Calculated properties

| Compound | Method | Remark | ΔE_r (each adsorbed species calculated separately) [eV] |
|---|---|---|---|
| *Ru(C2H5)F4 → *Ru(C2H4)F4 + *H over Ru(0001) | rev-vdW-DF2 | this method puts whole depositions too far uphill | -0.27 |
| CH3CH2OH* + O* -> CH3CH2O* + OH* on Mo (110) | r²SCAN+rVV10//rev-vdW-DF2 | not checked against measurements | -0.55 |